Simulation summary

According to HSE06@PBE, Ga3P2As [Imm2] has a calculated bandgap energy of 2.13 eV. At the DFT (PBEsol) level, Ti2SiGe(0 1 0) surface [C2/m] (3.6 Å thick layer) shows a vacuum work function of 3.88 eV. According to DFT (PBE), AgCuAl2(11-20) surface [P-6m2] (5.7 Å thick layer) has a vacuum work function of 4.23 eV. At the DFT (PBEsol) level, the (10-10) surface of TaMoN2 [P-3m1] (7.5 Å film) shows an average nearest-neighbour interatomic distance of 2.122 Å, a slab thickness between the outermost nuclei of 6.228 Å and a smallest interatomic separation of 2.089 Å. At the DFT (PBEsol) level, BeCdSSe(11-20) surface [R3m] (7.7 Å thick layer) shows a surface energy γ of 0.37 J/m^2. According to DFT (PBE), PbRuO4 [P-421m] has a cell volume per atom of 13.5 Å3/atom. At the DFT-LDA level, LaAlO3(1 0 0) surface [I4/mcm] (5.4 Å thick layer) shows an electron affinity of 2.39 eV. At the r2SCAN meta-GGA level, ScTe [P63/mmc] shows a DOS near EF (about ±0.4 eV) of 0.620 states/eV per atom. According to optB86b-vdW, a 2D sheet of Sn4SeS7 [P3m1] (1 ML) has a calculated smallest valence-to-conduction band gap at the same k-point of 1.347 eV. According to LAK, the Nb_{V} defect in rock-salt VC [Fm-3m] (1 of 16 replaced) has a DOS near EF (about ±0.4 eV) of 0.515 states/eV per atom. According to DFT (PBEsol), the neutral V_{Ir} defect in IrO2 [P42/mnm] (supercell of 24 atoms, under oxygen-rich conditions) has a formation energy E_f of 0.39 eV. At the DFT (PBEsol) level, Sn2GeSi(11-20) surface [R3m] (8.6 Å film with H-terminated surfaces) shows a calculated bandgap energy of 0.89 eV. According to DFT-LDA, a 2D sheet of MnBi2Te4 [R-3m] (number of layers: 2) has a total magnetic moment per atom of 0.71 μB/atom. According to DFT-LDA, C11b Cr2Al(1 1 0) surface [I4/mmm] (8.4 Å thick layer) (remark: doubtful: it includes the strain energy of another functional's geometry) has a surface energy γ of 2.62 J/m^2. According to TPSS, zeta′-Au5Sn (remark: doubtful) has a DOS near EF (about ±0.4 eV) of 0.256 states/eV per atom. According to PET-OMat-S (machine-learned potential), the (001) surface of tetragonal WSi2 [I4/mmm] (11.8 Å film) has a surface energy γ of 2.27 J/m^2. At the r2SCAN meta-GGA level, the (100) surface of SrPd2Ge2 [I4/mmm] (8.7 Å film) shows a surface energy γ of 0.99 J/m^2. At the r2SCAN+rVV10 level, the neutral Li_{i} defect in Ba2LaTaO6 [R-3] (pure-element reservoirs, 30-atom supercell) (remark: doubtful: it includes the strain energy of another functional's geometry) shows a formation energy E_f of 2.02 eV. At the HSE06@PBE level, BaPbS2(11-20) surface [R-3m] (6.5 Å thick layer) shows an E_vac − E_VBM of 3.99 eV. At the DFT (PBE) level, Ti3Ni3O8 [R-3m] shows a total magnetic moment per atom of 0.29 μB/atom. At the HSE06@PBE level, Ga3Al2As5(0 1 0) surface [Cm] (4.0 Å thick layer) shows a calculated bandgap energy of 2.36 eV. When Al0.40Ga0.60As (alloy, F-43m) is measured, the band gap is 1.92 eV (film, 296 K, band-edge photoluminescence peak energy, composition by AES). According to DFT (PBE), SnSi2O6 [C2] has a cell volume per atom of 14.9 Å3/atom. According to DFT-LDA, the neutral V_{Mg} defect in MgIn2 [C2/m] (supercell of 27 atoms, under indium-rich conditions) (remark: doubtful: it includes the strain energy of another functional's geometry) has a formation energy E_f of 0.54 eV. According to DFT-LDA, the Br_{Se} defect in Pb4S2SeTe [R3m] (1 of 4 replaced) (remark: doubtful: it includes the strain energy of another functional's geometry) has a substitution energy E_sub of -0.16 eV. According to DFT (PBEsol), Sc substituting for Hf in HfTiSi2 [P21/m] (under -0.8% of biaxial strain in the (001) plane (on the ordered crystal's own axes), 12.5% Sc) has a lattice constant a of 5.057 Å, a unit cell dimension b of 3.655 Å, a c lattice constant of 6.738 Å, a mean dopant-site bond length (CN = 7) of 2.682 Å and a volumetric strain based on volume per atom of 0.251 %. At the PW91 level, the neutral V_{O} defect (next to 2 Nb) in B-Nb2O5 (periodic cell with 28 atoms) shows a net spin magnetic moment per cell of 1.993 μ_B and a maximum local spin moment of 0.494 μ_B. According to DFT (PBE), the neutral In_{As} defect in In2Ga2P3As [Pmm2] (pure-element reservoirs, 32-atom supercell) (remark: doubtful: it includes the strain energy of another functional's geometry) has a formation energy E_f of 2.32 eV. According to r2SCAN meta-GGA, the (11-20) surface of WSiC2 [P3m1] (9.3 Å film) (remark: doubtful: it includes the strain energy of another functional's geometry) has a surface energy γ of 2.15 J/m^2. According to DFT (PBEsol), the As_{Ge} defect in Ti2GeSi3 [C2221] (1 of 4 replaced) has a lattice constant a of 8.267 Å, a unit cell dimension b of 8.562 Å, a c lattice constant of 4.810 Å, a mean dopant-site bond length (CN = 14) of 2.851 Å and a volumetric strain based on volume per atom of -0.119 %. At the DFT (PBE) level, MgAgAs-type TiPtGe(1 1 0) surface (4.2 Å thick layer) shows an E_vac − E_VBM of 4.27 eV. According to DFT (PBEsol), the (100) surface of InBi [P4/nmm] (7.5 Å film) has a vacuum work function of 4.05 eV. According to DFT (PBE), the (100) surface of WRuO4 [Cmmm] (10.1 Å film) has a vacuum work function of 5.49 eV.